Simulation summary

r²SCAN gives SnSiO4 [I41/a] a heat of formation of -2.30 eV atom⁻¹.

optPBE-vdW gives Lu<sub>2</sub>La<sub>2</sub>SiGeO [P4/mmm] (m/n superlattice, m = 2, n = 2) (remark: doubtful: it includes the strain energy of another functional's geometry) a heat of formation of -1.44 eV atom⁻¹.

rVV10 predicts that AcHClI [R3m] has a heat of formation of -1.81 eV atom⁻¹.

vdW-DF2 predicts that CoMnW<sub>4</sub>Ti<sub>2</sub> [P-4m2] (m/n superlattice, m = 1, n = 1) (remark: doubtful: it includes the strain energy of another functional's geometry) has a heat of formation of -0.02 eV atom⁻¹.

SG4 gives Mg<sub>4</sub>CaBaSb<sub>4</sub> [Cmmm] (m/n superlattice, m = 1, n = 1) a heat of formation of -0.62 eV atom⁻¹.

GGA-PBEsol predicts that PdCuCo<sub>10</sub> [P-6m2] (m/n superlattice, m = 2, n = 2) has a heat of formation of 0.06 eV atom⁻¹.

r2SCAN+rVV10 predicts that Al<sub>2</sub>Cu<sub>2</sub>Ni<sub>2</sub>ZrHf [P3m1] (m/n superlattice, m = 1, n = 1) has a heat of formation of -0.52 eV atom⁻¹.

GGA-PBEsol gives Ba2Cd [I4/mmm] a heat of formation of -0.23 eV atom⁻¹.

r2SCAN+rVV10 predicts that RhTa [Pmma] has a heat of formation of -0.47 eV atom⁻¹.

LAK gives ZrTiTaVN2 [Pmm2] (1 + 1 superlattice) (remark: doubtful: it includes the strain energy of another functional's geometry) a heat of formation of -1.18 eV atom⁻¹.

AM05 gives Sc4AuCuAgCd [R3m] (1 + 1 superlattice) (remark: doubtful: it includes the strain energy of another functional's geometry) a heat of formation of -0.41 eV atom⁻¹.

DFT-LDA predicts that Ba2Au2GaSn [Pmc21] (1 + 1 superlattice) (remark: doubtful: it includes the strain energy of another functional's geometry) has a heat of formation of -0.65 eV atom⁻¹.

r2SCAN+D3(BJ) gives LaAlSe2 [Pm] (remark: doubtful: it includes the strain energy of another functional's geometry) a heat of formation of -1.59 eV atom⁻¹.

LAK gives CdPbZr6 [P4/mmm] (1 + 1 superlattice) (remark: doubtful: it includes the strain energy of another functional's geometry) a heat of formation of -0.03 eV atom⁻¹.

GGA-PBEsol gives Cu<sub>3</sub>CoMg<sub>4</sub> [P4/mmm] a heat of formation of 0.02 eV atom⁻¹.

GGA-PBEsol gives SnAlTi<sub>6</sub> [P-6m2] (m/n superlattice, m = 1, n = 1) a heat of formation of -0.31 eV atom⁻¹.

r2SCAN+rVV10 predicts that ordered Zr<sub>0.5</sub>Ti<sub>0.5</sub>Al<sub>3</sub> [P4/nmm] (m/n superlattice, m = 2, n = 2) has a heat of formation of -0.48 eV atom⁻¹.

optPBE-vdW predicts that Ba<sub>4</sub>Sb<sub>2</sub>Sn<sub>2</sub>AsP [Pm] (m/n superlattice, m = 1, n = 1) has a heat of formation of -0.88 eV atom⁻¹.

r²SCAN gives SnInPt<sub>2</sub>Ba<sub>2</sub>Ge<sub>4</sub> [P4mm] (m/n superlattice, m = 1, n = 1) a heat of formation of -0.67 eV atom⁻¹.

MACE-MPA-0 (machine-learned potential) predicts that La4PTeSe2 [P2/m] has a heat of formation of -1.83 eV atom⁻¹.

r2SCAN-L predicts that ZrTiPt2Ni2Cd2 [P-4m2] (1 + 1 superlattice) (remark: doubtful: it includes the strain energy of another functional's geometry) has a heat of formation of -0.43 eV atom⁻¹.

GGA-PBEsol predicts that CdZnCa<sub>2</sub>P<sub>2</sub> [Cm] (m/n superlattice, m = 1, n = 1) has a heat of formation of -0.74 eV atom⁻¹.

GGA-PBEsol predicts that Sn<sub>2</sub>Ti<sub>4</sub>CP [P-6m2] (m/n superlattice, m = 2, n = 2) has a heat of formation of -0.81 eV atom⁻¹.

r²SCAN gives LaBaNO [R3m] a heat of formation of -2.16 eV atom⁻¹.